{"formula": "gaseous AuF2", "case": "name: gold difluoride", "xc": "ωB97M-V without VV10//ωB97X-D3(BJ)", "remark": "not checked against measurements", "mean static electronic polarisability [Å3]": 5.18}
{"formula": "gaseous SnF2(NH2)2", "case": "name: diamidodifluorotin", "xc": "ωB97M-V without VV10//ωB97X-D3(BJ)", "remark": "not checked against measurements", "mean static electronic polarisability [Å3]": 7.90}
{"formula": "gaseous SiCl3(NEtMe)", "case": "name: trichloro(ethylmethylamino)silane", "xc": "ωB97M-V without VV10//ωB97X-D3(BJ)", "remark": "not checked against measurements", "mean static electronic polarisability [Å3]": 16.2}
{"formula": "gaseous SiCl2(NCO)", "case": "name: dichloro(isocyanato)silicon", "xc": "ωB97M-V without VV10//ωB97X-D3(BJ)", "remark": "not checked against measurements", "mean static electronic polarisability [Å3]": 11.6}
{"formula": "gaseous HfI4", "case": "name: hafnium tetraiodide", "xc": "ωB97M-V without VV10//ωB97X-D3(BJ)", "remark": "not checked against measurements", "mean static electronic polarisability [Å3]": 26.7}
{"formula": "gaseous GaHBr2", "case": "name: dibromohydridogallium", "xc": "ωB97M-V without VV10//ωB97X-D3(BJ)", "remark": "not checked against measurements", "mean static electronic polarisability [Å3]": 10.8}
{"formula": "gaseous [NbCl5]2", "case": "name: niobium pentachloride dimer", "xc": "ωB97M-V without VV10//ωB97X-D3(BJ)", "remark": "not checked against measurements", "mean static electronic polarisability [Å3]": 35.2}
{"formula": "gaseous PO2I", "case": "name: iododioxophosphorus", "xc": "ωB97M-V without VV10//ωB97X-D3(BJ)", "remark": "not checked against measurements", "mean static electronic polarisability [Å3]": 9.02}